monoclinic HfO2(010) sandwiched between TiN(001) electrodes with an excess of 3.7 O atoms/nm², Ti atom (bonded to 5 N at 2.03 to 2.13 Å and 1 O at 2.14 Å; bonded to the added O; 2.2 Å into the electrode from the electrode's outer plane) at interstitial O (2.3 Å into the electrode from the electrode's outer plane) in a stack
functional: r²SCAN ΔSCF
remark: atoms' shifts narrowly missed their lab check; one small model of the interface; includes a wider rearrangement of the stack; atoms move off their sites
change in the same atom's Ti 2p binding energy on introducing the defect: 0.13 eV